We ran r²SCAN on Cu2In2SiS6 [Cc, #9] and found that its shear modulus G is 28 GPa and its Young's modulus of elasticity is 71 GPa.

We ran r2SCAN+rVV10 on Hg3SeS2 [Imm2, #44] and found that its shear modulus G is 13 GPa and its Young's modulus of elasticity is 35 GPa.

We ran r2SCAN+rVV10 on Ag2TeI4 [I4/m, #87] and found that its shear modulus G is 8 GPa and its Young's modulus of elasticity is 20 GPa.

When Zr5CoSb3 [P63/mcm, #193] is calculated with r²SCAN, the shear modulus G is 72 GPa and the Young's modulus of elasticity is 181 GPa.

We ran r2SCAN+rVV10 on GeSe2 (germanium(IV) selenide) [R-3m, #166] and found that its shear modulus G is 22 GPa and its Young's modulus of elasticity is 55 GPa. As measured, GeSe2 (amorphous) has a shear modulus of 11 GPa and a Young's modulus of 27.5 GPa.

When EuGaSn [P63/mmc] is calculated with r²SCAN, the shear modulus G is 33 GPa and the Young's modulus of elasticity is 79 GPa.

When Na2C2O4 [P21/c] is calculated with r²SCAN, the shear modulus G is 20 GPa and the Young's modulus of elasticity is 52 GPa.

When RaTi2O5 [C2, #5] is calculated with r²SCAN, the shear modulus G is 70 GPa and the Young's modulus of elasticity is 177 GPa.

We ran r²SCAN on FeRu8 [I4/mmm] and found that its shear modulus G is 167 GPa and its Young's modulus of elasticity is 421 GPa.

When otavite (cadmium(II) carbonate) [R-3c, #167] is calculated with r2SCAN+rVV10, the shear modulus G is 37 GPa and the Young's modulus of elasticity is 99 GPa.

We ran r²SCAN on Y6Ir2O [P21/c, #14] and found that its shear modulus G is 29 GPa and its Young's modulus of elasticity is 76 GPa.

When ScFe3Si2 [P6/mmm] is calculated with r²SCAN, the shear modulus G is 105 GPa and the Young's modulus of elasticity is 256 GPa.

When Sr2CaBN3 [P4/mmm] is calculated with r²SCAN, the shear modulus G is 27 GPa and the Young's modulus of elasticity is 73 GPa.

We ran r²SCAN on Fe-langasite Ba3Fe3TaSi2O14 and found that its shear modulus G is 40 GPa and its Young's modulus of elasticity is 105 GPa.

When Sm2RhCu [P21/m, #11] is calculated with r²SCAN, the shear modulus G is 24 GPa and the Young's modulus of elasticity is 65 GPa.

When CuHg2BS4 [I-4, #82] is calculated with r²SCAN, the shear modulus G is 30 GPa and the Young's modulus of elasticity is 79 GPa.